DFT results

pyrite-type IrO2 by r2SCAN -> bulk elastic modulus 327 GPa
W2TiS5Te [Cm] by rev-vdW-DF2 -> calculated band gap Eg 0.17 eV
TiNiCl6 (titanium nickel chloride) [P-31m] by HSE06 (remark: doubtful: it includes the strain energy of another functional's geometry) -> formation energy -1.45 eV/atom
AgF2H [R-3m] by PET-MAD-S 1.6 (machine-learned potential) -> formation energy -1.40 eV/atom
SrRuTeO6 [P312], -0.75% biaxial strain in the (0001) plane by HSE06 -> net magnetization 0.22 μB per atom
Zr2NbMn2 [Immm] by PBEsol (remark: without LO-TO splitting) -> highest Γ-point phonon frequency 260 cm-1
MgZnO2 [Cm] by r2SCAN -> smallest first-neighbour distance of zinc 1.968 Å, maximum first-shell Zn–neighbour separation r_max 1.997 Å
intermetallic CoNi2Cu3Al6 [Pm] by PBEsol -> cell length a 6.497 Å, unit-cell parameter b 2.892 Å, cell length c 8.196 Å, crystallographic density Dx 6.012 g/cm3, avg. NN distance rNN 2.480 Å, β (conventional cell) 108.5 degrees
Si2HfVN4 [R3m] by PBEsol -> formation energy -0.82 eV/atom
intermetallic WCr10 [C2/m], -0.5% biaxial strain in the (010) plane by r2SCAN -> V/N 11.7 Å^3/atom
In2Cu3SnSb3 (indium copper tin antimonide) [Cm], +1.5% uniaxial strain along [010] by vdW-DF-cx (remark: doubtful) -> electronic density of states near the Fermi level (within about 0.2 eV) 0.453 states/eV per atom
Zr2NiSi3 (zirconium nickel silicide) [Fmmm] by r2SCAN -> formation energy -0.81 eV/atom
V6NiP (vanadium nickel phosphide) [P3] by r2SCAN+rVV10 (remark: doubtful: it includes the strain energy of another functional's geometry) -> formation energy -0.42 eV/atom
SnP2 (tin phosphide) [Pa-3] by TM -> V/N 20.6 Å^3/atom
HfZrTiSe6 (hafnium zirconium titanium selenide) [P312], +0.5% biaxial strain in the (0001) plane by rev-vdW-DF2 -> V/N 24.0 Å^3/atom
intermetallic MoPt4Ni3 [I4/mmm] by BLYP -> electronic density of states near the Fermi level (within about 0.2 eV) 1.320 states/eV per atom